Calculated properties

Pb4SnS3Se2 (I4/mmm), +1% uniaxial strain along [110] by N12 → computed minimum direct band gap 0.285 eV
orthorhombic Cu₂Bi₂TiO₄SeS (#63) by HSE06 → computed minimum direct band gap 1.122 eV
B2PAs (R3m), -2.4% biaxial strain in the (10-10) plane by DD-PBE0 → computed minimum direct band gap 3.296 eV
monoclinic ordered NaLiMg₀.₅Zn₀.₅Te₂ (#8), [010] axis strained uniaxially by +3.6% by HSE06 → computed minimum direct band gap 1.864 eV, direction-averaged hole mass mh (harmonic mean) 0.543 m0, energy relative to the unstrained structure 4.574 meV/atom, applied uniaxial stress (σ > 0 for tension) 1.476 GPa
tetragonal BaSr₂Ti₃O₉ (barium strontium titanium oxide) (#123), (100) in-plane biaxial strain of +2% by HSE06 → computed minimum direct band gap 3.466 eV
orthorhombic Ti₃Pt₃Ge₂Si (#44), (001) in-plane biaxial strain of +0.8% by HSE06 → computed minimum direct band gap 1.781 eV
orthorhombic ordered Ga₀.₆Al₀.₄P₀.₈Sb₀.₂ (#44), (001) in-plane biaxial strain of +4.5% by evGW0@PBEsol → computed minimum direct band gap 1.162 eV
triclinic C₇H₆FN₃O₄S₂ (#1), (001) in-plane biaxial strain of +2.4% by revTPSS → computed minimum direct band gap 3.735 eV